First-principles data

| Crystal | Symmetry | System | Method | Remark | Result |
|---|---|---|---|---|---|
| Pt₁₂Si₃Ge | P4̄2m | - | r2SCAN | - | atomic volume 15 Å³/atom |
| TaCo2Al | Fm-3m | - | PBEsol | doubtful | DOS spin polarization near E_F -5.75 % |
| Cu₂LiKCl₄(100) slab | I222 | 12.7 Å slab | TM | - | ionisation energy 5.4 eV |
| NaPoSe₂ | I4₁/amd | - | HSE06 | - | N(E) within ~0.4 eV of E_F 0.158 states/eV per atom |